Compound	Space group	System	Theory	Remark	Log10 of the vacancies per host atom needed to trap half of the F (100 °C)	Log10 of the vacancies per host atom needed to trap half of the F (400 °C)	Log10 of the vacancies per host atom needed to trap half of the F (800 °C)
TiTaN2	I41/amd	F trapped at a vacancy of Ta	PBEsol on rescaled r2SCAN geometries	not checked against measurements; the real crystal is probably full of vacancies, unlike this ideal one; the lone vacancy reconstructs, with one Ti atom moved from its own site to a site of Ta	-28.1	-15.5	-9.7
VN	P-6m2	bound F–vacancy pair, with the vacancy on the N site,	PBEsol on rescaled r2SCAN geometries	not checked against measurements	-76.1	-42.5	-27.0